DFT results

At the r2SCAN+U level, Ba2Cu(PO4)2 [C2/m] shows an energy above hull (E_hull) of 0.0 meV/atom and a ρ_calc of 4.21 g/cm3.
According to r2SCAN, Pd₈Sb₂Sc [C2/m, #12] has a magnitude of the Sb quadrupole coupling constant of 114 MHz and a frequency of the uppermost Sb NQR line of 32.7 MHz.
At the r2SCAN+U+rVV10 level, vanadium tetrafluoride [Cmmm, #65] shows a ΔHf of -2.93 eV per atom. In the lab, VF4 (P21/c) shows a formation enthalpy of -1344 kJ/mol, or -2.786 eV/atom (298 K).
At the r2SCAN + spin-orbit coupling level, AgF₆IrSr [P-31c, #163] shows a spin-splitting energy ΔE (VB) of 0.00 meV, a coefficient α of the SOC-induced valence-band spin splitting of 0.00 eV Å, a magnitude of the conduction-band spin splitting of 0.00 meV and a k-linear conduction-band spin-splitting coefficient of 0.00 eV Å.
According to r2SCAN, MnNi₉V₂ [P4/mmm, #123] has a magnitude of the Mn quadrupole coupling constant of 4.46 MHz and a frequency of the uppermost Mn NQR line of 1.34 MHz.
According to r2SCAN, Ca2CuZn2As3 [P63/mmc] has an average partial charge on calcium by Bader partitioning of 1.44 e, an average partial charge on copper by Bader partitioning of -0.13 e, an average partial charge on zinc by Bader partitioning of 0.56 e and an average partial charge on arsenic by Bader partitioning of -1.29 e.
According to r2SCAN+U+rVV10, H₂I₃Ti [P6₃/mmc, #194] has an energy above hull (E_hull) of 32 meV/atom, a ρ_calc of 3.83 g/cm3 and a formation energy with SOC of -0.582 eV per atom.
At the HSE06 level, FNbO₃Rb₂ [I4mm, #107] shows a computed band gap of 2.98 eV.
At the r2SCAN level, AuRh₃Sc₄ [P4/mmm, #123] shows an ε2 at 3 eV excluding the intraband (Drude) term of 6.5 and an ε2 at 5 eV excluding the intraband (Drude) term of 12.
According to r2SCAN, F₇K₃La [Cm, #8] has a magnetic moment per atom of 0.09 μB/atom.
At the r2SCAN level, BaNO₂Pu [P4/mmm, #123] shows an unsigned on-site spin magnetic moment (Pu, w/ SOC) of 2.84 μB.
According to r2SCAN+rVV10 shifted to the HSE06 gap, r-BS [R-3m] has a RI (long-wavelength limit) of 2.41, an electronic part of the relative permittivity (εel) of 5.82, a real refractive index (589 nm) of 2.49, a long-wavelength birefringence of 0.383, a birefringence at 589 nm of 0.420 and an Abbe number of 27.
According to r2SCAN+rVV10, CdMg₄Te₅ [P3m1, #156] has a G-modulus of 12.8 GPa, a modulus of elasticity of 34.5 GPa, a Poisson's ratio of 0.35, a ρ_calc of 4.18 g/cm3, an incompressibility K of 39.2 GPa and an elastic anisotropy index Aᵁ of 0.20.
According to r2SCAN, CsF₆KPa [P-31c, #163] has a me* (∥ ab) of 0.85 mₑ and an electron effective mass along c of 0.73 mₑ.
According to HSE06, Ag6TeSe2 [C2/c] has a computed energy gap including spin-orbit interaction of 0.00 eV.
According to r2SCAN, BaCuS₃V [Cmcm, #63] has a ħω_p of 0.47 eV, a Fermi-surface rms average of vF of 1.58 ×10⁵ m/s, a ρλ of 371 ×10⁻¹⁶ Ω m², a smallest principal plasma frequency of 0.27 eV, a max. plasma freq. of 0.63 eV and a ρλ along the most favorable axis of 228 ×10⁻¹⁶ Ω m².